Calculated properties

DFT-r2SCAN gives tetragonal Al3ZrSc12 (space group P4/mmm) a formation energy per atom of -0.17 eV atom⁻¹.